Computed values

Formula	Symmetry	Functional	Volumetric mass density [g/cc]	E_compound − E_competing phases [meV per atom]	Cohesive energy [eV per atom]
Na2PuF8	I4/mmm	r²SCAN	4.68	47	4.11
MgBeS2 (magnesium beryllium sulfide)	P3m1, No. 156	r²SCAN+rVV10	2.43	175	4.25